DFT results

monoclinic Sc2Y2BCl5 (C2/m) by DFT (r2SCAN) -> imaginary dielectric function ε2 (interband only) at 0.5 eV 3.4, imaginary dielectric function ε2 (interband only) at 0.75 eV 0.99, imaginary dielectric function ε2 (interband only) at 1 eV 0.69, imaginary dielectric function ε2 (interband only) at 1.25 eV 1.0, imaginary dielectric function ε2 (interband only) at 1.5 eV 3.5, imaginary dielectric function ε2 (interband only) at 2 eV 6.9
orthorhombic Mo2CoNi intermetallic (Pmmm) by DFT (r2SCAN) -> imaginary dielectric function ε2 (interband only) at 3 eV 29, imaginary dielectric function ε2 (interband only) at 5 eV 10
tetragonal La2PdPt3Ga4 intermetallic (P-4m2) by DFT (r2SCAN) -> imaginary dielectric function ε2 (interband only) at 0.5 eV 78, imaginary dielectric function ε2 (interband only) at 0.75 eV 55, imaginary dielectric function ε2 (interband only) at 1 eV 46, imaginary dielectric function ε2 (interband only) at 1.25 eV 24, imaginary dielectric function ε2 (interband only) at 1.5 eV 16, imaginary dielectric function ε2 (interband only) at 2 eV 12
monoclinic BiLa4PSe2 (P2/m) by r2SCAN+rVV10 -> imaginary dielectric function ε2 (interband only) at 0.5 eV 11, imaginary dielectric function ε2 (interband only) at 0.75 eV 8.0, imaginary dielectric function ε2 (interband only) at 1 eV 3.8, imaginary dielectric function ε2 (interband only) at 1.25 eV 1.9, imaginary dielectric function ε2 (interband only) at 1.5 eV 1.4, imaginary dielectric function ε2 (interband only) at 2 eV 3.8
cubic copper silicide Cu3Si (Pm-3n) by DFT (r2SCAN) -> imaginary dielectric function ε2 (interband only) at 0.5 eV 29, imaginary dielectric function ε2 (interband only) at 0.75 eV 20, imaginary dielectric function ε2 (interband only) at 1 eV 13, imaginary dielectric function ε2 (interband only) at 1.25 eV 14, imaginary dielectric function ε2 (interband only) at 1.5 eV 32, imaginary dielectric function ε2 (interband only) at 2 eV 41
tetragonal La2Pd4AgSn3 intermetallic (P-4m2) by DFT (r2SCAN) -> imaginary dielectric function ε2 (interband only) at 0.5 eV 81, imaginary dielectric function ε2 (interband only) at 0.75 eV 37, imaginary dielectric function ε2 (interband only) at 1 eV 23, imaginary dielectric function ε2 (interband only) at 1.25 eV 19, imaginary dielectric function ε2 (interband only) at 1.5 eV 13, imaginary dielectric function ε2 (interband only) at 2 eV 13
monoclinic tantalum sulfide TaS3 (P2_1/m) by r2SCAN+rVV10 -> imaginary dielectric function ε2 (interband only) at 3 eV 3.3, imaginary dielectric function ε2 (interband only) at 5 eV 14
monoclinic ordered In2Se2.5S0.5 (C2/m) by r2SCAN+rVV10 -> imaginary dielectric function ε2 (interband only) at 0.5 eV 0.77, imaginary dielectric function ε2 (interband only) at 0.75 eV 1.5, imaginary dielectric function ε2 (interband only) at 1 eV 2.1, imaginary dielectric function ε2 (interband only) at 1.25 eV 3.2, imaginary dielectric function ε2 (interband only) at 1.5 eV 3.3, imaginary dielectric function ε2 (interband only) at 2 eV 2.8